formula	symmetry	case	method	theoretical VBM–CBM gap [eV]
Z-phase TaCrN	P4/nmm	+1.5% biaxial strain in the (001) plane, other dimensions held	r2SCAN+rVV10	0.00
KAg2BiCl6	R-3	-	PBEsol+D3(BJ)	3.06
Zn2Hg2MgS5	Imm2	-	GW (G0W0@PBEsol)	1.42
GaAl2As2Sb	I-4m2	-	HSE06@PBE	1.68